Calculated properties

[r2SCAN meta-GGA] amorphous InGaZnO4 of low density (5.53 g/cm³), 9 O atoms (those within 4 Å of the defect) at interstitial H (charge -1; as H on metal; nearest metals Zn at 1.6 Å, Zn at 1.7 Å, Zn at 2.5 Å, Zn at 2.9 Å and Zn at 3.1 Å) (remark: not checked against measurements; a learned potential made the glass; usually not the lowest form at this charge; includes a lasting rearrangement of the glass; without the cell's charged background, about 0.2 eV higher per unit of positive charge): mean initial-state O 1s binding-energy shift (relative to the same atoms without the defect) = -0.14 eV